With DFT (PBEsol), we obtain for the band of the N-N stretch of NH2 bonded to N and Ru (mixed with the wag of NH2 bonded to N and Ru; one mode per cell) at the reacting site after the step O-Ru(EtCp)* + N2H4 → O-Ru(NHNH2)* + EtCpH (earlier: Ru(EtCp)(dmpd) binds at O-H and loses dmpd as Hdmpd; dmpd = 2,4-dimethylpentadienyl) on α-cristobalite SiO2(101) with a single-silanol density of 4.9 nm⁻² (simulation cell of 1.6 nm²) (remark: the product may have lower forms) a ⟨d⟩ of the stretching bonds of 1.421 Å.